1. Y5Ru2O12 (C2/m), (1 0 0) surface, Y-terminated, with Y and 2 O beneath: r²SCAN mean in-plane tensile surface stress 0.1 N/m
2. Pd4Sb (I4/m), (1 0 1) surface, Pd-terminated, with Pd and Sb beneath: r²SCAN mean in-plane tensile surface stress 1.6 N/m
3. Ni3P (Cmcm), (001) surface, ending in half a plane of NiP over Ni: r²SCAN mean in-plane tensile surface stress 1.9 N/m
4. ZnMn3O7 (R-3), (0001) surface, Zn-terminated, with 7 O beneath: r²SCAN+U mean in-plane tensile surface stress -0.7 N/m
5. Bi3PtO7 (C2221), (010) surface, ending in half a plane of O over 2 Bi, half a plane of O and 4 O: r²SCAN mean in-plane tensile surface stress 1.4 N/m
6. Sr2MnO3Cl (P4/nmm), (0 0 1) surface, Cl-terminated, with Sr beneath: r²SCAN mean in-plane tensile surface stress 0.7 N/m
7. ordered ScRh2In0.5Al0.5 (P4/mmm), (1 0 1) surface, terminated by a half layer of Sc, with Rh beneath: r²SCAN mean in-plane tensile surface stress 1.5 N/m
8. C16H14CaN2O4 (C2/c), (1 1 0) surface, terminated by a half layer of H, with H beneath: r²SCAN+rVV10 mean in-plane tensile surface stress 0.1 N/m